Simulation summary

Crystal & System & Functional & Remark & QCC C_Q for Zn-67 [MHz] \\
\hline
amorphous InGaZnO4 (cooled at 3 K/ps) & Zn atom (bonded to 4 O; 3.68 Å from the defect) at an O vacancy (charge +2; the missing O was bonded to 3 In and 1 Zn; nearest metals In at 2.2 Å, In at 2.3 Å, In at 2.6 Å, Zn at 2.7 Å and Ga at 3.1 Å) & LAK on r²SCAN geometries & such values missed their lab check; a learned potential made the glass & 17.7 \\